DFT results

GaAl5P4As2 [Cm]
functional: r2SCAN meta-GGA
a-axis length: 14.52 Å
unit-cell parameter b: 3.908 Å
c: 9.328 Å
interaxial angle β in the conventional cell: 105.8 degrees

Ti₄Mo₂Si₅ [C2/c, monoclinic], Ge-on-Si substitution (Ge_Si) (next to 4 Mo, 3 Si and 3 Ti), 1 in every 20 substituted
functional: r2SCAN meta-GGA
a-axis length: 9.221 Å
unit-cell parameter b: 16.48 Å
c: 5.023 Å
mean dopant–neighbour distance over the 10 closest atoms: 2.676 Å
volumetric strain based on volume per atom: 0.349 %

V₅Se₄ [I4/m, tetragonal], Zr-on-vanadium substitution (Zr_V) (12-fold site), 1 in every 15 substituted
functional: DFT (PBEsol)
a-axis length: 9.306 Å
c: 3.260 Å
mean dopant–neighbour distance over the 12 closest atoms: 2.730 Å
volumetric strain based on volume per atom: 2.312 %

NaVF4 [P21/c]
functional: HSE06 hybrid DFT
a-axis length: 7.982 Å
unit-cell parameter b: 5.338 Å
c: 7.582 Å
ρ_calc: 3.152 g/cc
average nearest-neighbor distance: 1.966 Å
interaxial angle β in the conventional cell: 102.1 degrees

LaBS3 [C2/m], Zn substituting for B, 1 in 8
functional: r2SCAN meta-GGA
a-axis length: 10.59 Å
unit-cell parameter b: 8.408 Å
c: 4.516 Å
mean dopant–neighbour distance over the 4 closest atoms: 2.256 Å
volumetric strain based on volume per atom: 2.241 %

Co2PtNi2 [C2/m]
functional: DFT (PBEsol)
a-axis length: 7.945 Å
unit-cell parameter b: 3.576 Å
c: 5.641 Å
ρ_calc: 12.48 g/cc
average nearest-neighbor distance: 2.463 Å
interaxial angle β in the conventional cell: 134.4 degrees

LaAu₂ZnGa [I4̄m2, tetragonal], Ag-on-Au substitution (Ag_Au), 1 in every 10 substituted
functional: r2SCAN meta-GGA
a-axis length: 4.362 Å
c: 11.05 Å
mean dopant–neighbour distance over the 5 closest atoms: 2.613 Å
volumetric strain based on volume per atom: 0.063 %

La2SeF2Cl2 [R-3m]
functional: r2SCAN+D3(BJ)
a-axis length: 4.193 Å
c: 31.16 Å

InGa₂PAs₂ [Cm, monoclinic]
functional: r2SCAN meta-GGA
a-axis length: 13.45 Å
unit-cell parameter b: 4.047 Å
c: 5.754 Å

Rb2CdSnCl6 [R-3]
functional: r2SCAN meta-GGA
a-axis length: 7.639 Å
c: 18.06 Å

BiSb₅Se₆Te₃ [Cm, monoclinic]
functional: r2SCAN+D3(BJ)
a-axis length: 19.87 Å
unit-cell parameter b: 4.129 Å
c: 13.73 Å
ρ_calc: 6.353 g/cc
average nearest-neighbor distance: 2.866 Å
interaxial angle β in the conventional cell: 129.0 degrees

TiVW [P4/nmm, tetragonal]
functional: r2SCAN meta-GGA
a-axis length: 3.116 Å
c: 9.470 Å
ρ_calc: 10.21 g/cc
average nearest-neighbor distance: 2.655 Å
shortest interatomic distance d_min: 2.628 Å

Zr₃GeN₂ [P6₃/mmc, hexagonal], Nb-on-Zr substitution (Nb_Zr) (3-fold site), 1 in every 18 substituted
functional: r2SCAN meta-GGA
a-axis length: 3.227 Å
c: 19.16 Å
mean dopant–neighbour distance over the 3 closest atoms: 2.265 Å
volumetric strain based on volume per atom: -0.732 %

Sc₂C₃N₆ [C2/m, monoclinic]
functional: r2SCAN meta-GGA
a-axis length: 13.62 Å
unit-cell parameter b: 3.508 Å
c: 5.062 Å

2H-tungsten ditelluride, Ru-on-W substitution (Ru_W), 25% Ru substitution
functional: r2SCAN+rVV10
a-axis length: 3.569 Å
c: 14.02 Å
mean dopant–neighbour distance over the 6 closest atoms: 2.647 Å
volumetric strain based on volume per atom: 0.327 %

aluminum (Al) [I4/mmm, tetragonal], substitutional Be dopant (Be_Al), 1 in every 36 substituted
functional: r2SCAN meta-GGA
a-axis length: 2.801 Å
c: 4.009 Å
mean dopant–neighbour distance over the 12 closest atoms: 2.765 Å
volumetric strain based on volume per atom: -1.166 %